Computed values

As measured, unstrained BP (zincblende, F-43m) has an electron mass of 0.67 m_e (300 K). We ran RPBE on wurtzite boron phosphide (No. 186) (+1% biaxial strain in (0001), no Poisson relaxation) (remark: doubtful) and found that its effective mass of electrons is 0.32 m_0.

As measured, ScAlO3 (perovskite, Pnma) has a longitudinal speed of sound of 10.08 km/s (isotropic aggregate value) and a transverse speed of sound of 5.72 km/s (isotropic aggregate value). When ScAlO3 (R32) is calculated with r²SCAN, the elastic stiffness constant C33 is 339.3 GPa, the elastic stiffness constant C44 is 108.0 GPa, the νH is 0.281, the longitudinal sound velocity vl (polycrystalline) is 9.644 km s⁻¹, the vt (polycrystal) is 5.323 km s⁻¹ and the Debye temperature derived from elastic moduli is 818.0 K.

We ran PET-OMat-S (machine-learned potential) on Be3CaO4 (beryllium calcium oxide) (No. 121) (remark: without LO-TO splitting) and found that its top zone-centre optical mode is 707 cm⁻¹.

When Ge5N8Sn (No. 166) is calculated with LDA, the effective mass of electrons is 0.21 m_0.